| Compound | Symmetry | System | Theory | Remark | Formation energy from the elements [eV atom⁻¹] |
|---|---|---|---|---|---|
| Hf2TaC3 | C2/m | C2/m order with 50% unlike pairs | r²SCAN+rVV10 | doubtful: it includes the strain energy of another functional's geometry | -1.07 |
| orthorhombic Ti₃TaSi₈ | C222 | - | GGA-PBEsol | - | -0.65 |
| Cd3Pb5O8 | Imm2 | - | PBE+D3(BJ) | - | -0.98 |
| In10GaGe | C2 | - | GGA-PBEsol | doubtful: it includes the strain energy of another functional's geometry | 0.07 |